{"formula": "hexafluorobutadiene adsorbed on dried amorphous SiO2, with strained, exposed Si and 1.4 free OH per nm²", "case": "coverage 0.69 per nm², reacted: 1 of its C on 1 O, 1 of its C on 1 Si, inserted into a surface bond, and in the surface 1 Si-O bond opened", "xc": "rev-vdW-DF2//r2SCAN+rVV10", "remark": "the same calculation in r2SCAN+rVV10 missed its lab check; one small patch, and a learned potential made the glass; the surface is metastable, as it has a lower form; other products may be lower", "adsorption energy of the reacted state relative to the gas-phase molecule (negative if exothermic) [eV]": -1.74}
{"formula": "SiH2 adsorbed on Si(100)-(2×1), with one H on each dimer atom", "case": "coverage 0.85 per nm², reacted: its Si on 2 Si, inserted into a surface bond, and in the surface 1 Si-Si bond opened", "xc": "HSE06-D3//r2SCAN+rVV10", "remark": "not checked against measurements; other products may be lower", "adsorption energy of the reacted state relative to the gas-phase molecule (negative if exothermic) [eV]": -3.29}